Simulation summary

Within r2SCAN, a random alloy of Ca4Ir0.5Pd0.5O6 in #167 is found to have a mean separation between nearest-neighbor iridium and oxygen atoms of 2.03 Å and a mean separation between nearest-neighbor palladium and oxygen atoms of 2.02 Å.
A random alloy of Zr0.25Sc0.75B12 in #225 was studied in r2SCAN, where its mean separation between nearest-neighbor zirconium and boron atoms equals 2.75 Å and its mean separation between nearest-neighbor scandium and boron atoms equals 2.75 Å.
A random alloy of Zn0.875Mg0.125GeP2 in #122 was studied in r2SCAN, where its mean separation between nearest-neighbor zinc and phosphorus atoms equals 2.37 Å and its mean separation between nearest-neighbor magnesium and phosphorus atoms equals 2.48 Å.
A random alloy of CdSnAsP in #122 was studied in r2SCAN+rVV10, where its mean separation between nearest-neighbor cadmium and arsenic atoms equals 2.64 Å, its mean separation between nearest-neighbor cadmium and phosphorus atoms equals 2.57 Å, its mean separation between nearest-neighbor tin and arsenic atoms equals 2.60 Å and its mean separation between nearest-neighbor tin and phosphorus atoms equals 2.53 Å.
Within r2SCAN, a random alloy of Sr4Hf2.714Ti0.286O10 in #139 is found to have a mean separation between nearest-neighbor hafnium and oxygen atoms of 2.07 Å and a mean separation between nearest-neighbor titanium and oxygen atoms of 1.98 Å.
A random alloy of LuV0.5Mn0.5O3 in #62 was studied in r2SCAN+U, where its mean separation between nearest-neighbor vanadium and oxygen atoms equals 2.01 Å and its mean separation between nearest-neighbor manganese and oxygen atoms equals 2.04 Å.
Within r2SCAN, a random alloy of ScPd2Sn0.5Al0.5 in Fm-3m is found to have a mean separation between nearest-neighbor palladium and tin atoms of 2.86 Å and a mean separation between nearest-neighbor palladium and aluminum atoms of 2.73 Å.
A random alloy of Ti2Al0.75In0.25C in #194 was studied in r2SCAN, where its mean separation between nearest-neighbor titanium and aluminum atoms equals 2.92 Å, its mean separation between nearest-neighbor titanium and indium atoms equals 2.94 Å, its mean separation between nearest-neighbor aluminum atoms equals 3.05 Å, its mean separation between nearest-neighbor aluminum and indium atoms equals 3.10 Å and its mean separation between nearest-neighbor indium atoms equals 3.14 Å.
Within r2SCAN, a random alloy of CuB(S0.1095Se0.8905)2 in #122 is found to have a mean separation between nearest-neighbor copper and sulfur atoms of 2.27 Å, a mean separation between nearest-neighbor copper and selenium atoms of 2.38 Å, a mean separation between nearest-neighbor boron and sulfur atoms of 1.96 Å and a mean separation between nearest-neighbor boron and selenium atoms of 2.09 Å.
A random alloy of Ga0.938Cu0.062N in #186 was studied in r2SCAN, where its mean separation between nearest-neighbor gallium and nitrogen atoms equals 1.95 Å and its mean separation between nearest-neighbor copper and nitrogen atoms equals 1.97 Å.
Within r2SCAN, a random alloy of LaSc0.5Pd0.5O3 in Pnma is found to have a mean separation between nearest-neighbor scandium and oxygen atoms of 2.10 Å and a mean separation between nearest-neighbor palladium and oxygen atoms of 2.10 Å.
A random alloy of TiHfSi (Ti content 50%) in #62 was studied in r2SCAN, where its mean separation between nearest-neighbor titanium and silicon atoms equals 2.66 Å and its mean separation between nearest-neighbor hafnium and silicon atoms equals 2.71 Å.
Within r2SCAN+U, a random alloy of GdTi0.25Cr0.75O3 in #62 is found to have a mean separation between nearest-neighbor titanium and oxygen atoms of 2.03 Å and a mean separation between nearest-neighbor chromium and oxygen atoms of 1.99 Å.
A random alloy of GdTi0.5Al0.5O3 in #62 was studied in r2SCAN+U, where its mean separation between nearest-neighbor titanium and oxygen atoms equals 2.03 Å and its mean separation between nearest-neighbor aluminum and oxygen atoms equals 1.94 Å.
Within r2SCAN, a random alloy of Ca0.625Sr0.375SnO3 in #62 is found to have a mean separation between nearest-neighbor calcium and oxygen atoms of 2.56 Å and a mean separation between nearest-neighbor strontium and oxygen atoms of 2.63 Å.
Within r2SCAN, a random alloy of Ge0.75Ir0.25O2 in #136 (remark: Its Ir was calculated without spin, though such an ion may have a moment. In our three tests the state with spin was the lower, so these values may be a wrong state's) is found to have a mean separation between nearest-neighbor germanium and oxygen atoms of 1.90 Å and a mean separation between nearest-neighbor iridium and oxygen atoms of 1.97 Å.
Within r2SCAN, a random alloy of Sc0.1In0.9NbO4 in #13 is found to have a mean separation between nearest-neighbor scandium and oxygen atoms of 2.13 Å and a mean separation between nearest-neighbor indium and oxygen atoms of 2.17 Å.
Within r2SCAN, a random alloy of LaY0.5Pd0.5O3 in #62 is found to have a mean separation between nearest-neighbor yttrium and oxygen atoms of 2.24 Å and a mean separation between nearest-neighbor palladium and oxygen atoms of 2.13 Å.
Within r2SCAN, a random alloy of Zr0.625Ru0.375O2 in #60 is found to have a mean separation between nearest-neighbor zirconium and oxygen atoms of 2.10 Å and a mean separation between nearest-neighbor ruthenium and oxygen atoms of 2.01 Å.
A random alloy of ZrSe1.125S1.875 in #11 was studied in r2SCAN+rVV10, where its mean separation between nearest-neighbor zirconium and selenium atoms equals 2.77 Å, its mean separation between nearest-neighbor zirconium and sulfur atoms equals 2.69 Å, its mean separation between nearest-neighbor selenium atoms equals 2.34 Å, its mean separation between nearest-neighbor selenium and sulfur atoms equals 2.22 Å and its mean separation between nearest-neighbor sulfur atoms equals 2.07 Å.
Within r2SCAN, a random alloy of Bi0.75Sb0.25O2 in #15 is found to have a mean separation between nearest-neighbor bismuth and oxygen atoms of 2.16 Å and a mean separation between nearest-neighbor antimony and oxygen atoms of 2.04 Å.
A random alloy of Pt0.633Ag0.367S in #131 was studied in r2SCAN, where its mean separation between nearest-neighbor platinum and sulfur atoms equals 2.33 Å and its mean separation between nearest-neighbor silver and sulfur atoms equals 2.48 Å.
A random alloy of (Sc0.896Lu0.104)2O3 in #206 was studied in r2SCAN, where its mean separation between nearest-neighbor scandium and oxygen atoms equals 2.12 Å and its mean separation between nearest-neighbor lutetium and oxygen atoms equals 2.20 Å.
Within r2SCAN, a random alloy of La1.5Lu0.5O3 in Ia-3 is found to have a mean separation between nearest-neighbor lanthanum and oxygen atoms of 2.43 Å and a mean separation between nearest-neighbor lutetium and oxygen atoms of 2.28 Å.